DFT results

- Ru2CuAl3 [P3m1]: DFT-r2SCAN density 6.883 g/cm³, mean distance to the nearest neighbour 2.589 Å, lattice constant a 2.775 Å, lattice constant c 12.54 Å, mean distance from the Ru site to its 12 nearest neighbours 2.693 Å
- Sr₄SnSe₅ [R3̄m]: DFT-HSE06 density 4.739 g/cm³, mean distance to the nearest neighbour 3.112 Å, lattice constant a 4.407 Å, lattice constant c 53.99 Å, mean distance from the Se site to its 6 nearest neighbours 3.117 Å